Computed values

crystal	symmetry	case	theory	remark	result
B$_2$NP	Amm2	-	HSE06@PBE	-	calculated minimum direct band gap 1.919 eV
delafossite CuYO$_2$	R$\bar{3}$m	+2.25% shear strain between [0001] and [1-100]	PBEsol	doubtful	m$_e$* 0.65 m₀
GeSnS3Se	P3m1	-4.5% biaxial strain in the (0001) plane	LDA	-	V/N 19.8 Å³/atom
RhIrO$_4$	Cmmm	at 16 GPa	r²SCAN	-	calculated band-gap energy 0.00 eV
AlIn$_2$GaAs$_4$	P$\bar{4}$2m	+0.8% uniaxial strain along [001]	HSE06@PBE	-	calculated minimum direct band gap 0.937 eV
Pd$_3$Al$_7$	Im$\bar{3}$m	-	EAM (force field)	-	V/N 18.0 Å³/atom
tetragonal perovskite strontium stannate	-	-1.5% biaxial strain in the (100) plane	r²SCAN	doubtful	hole effective mass (harmonic mean over directions) 1.727 m₀
NbWS4	-	sheet, +2% uniaxial strain in its plane, at right angles to a shortest lattice vector, other dimensions held	PET-OMAD-S (machine-learned potential)	-	E$_{strain}$ 3.866 meV per atom; σ$_{2D}$ (uniaxial, tensile positive) 2.035 N/m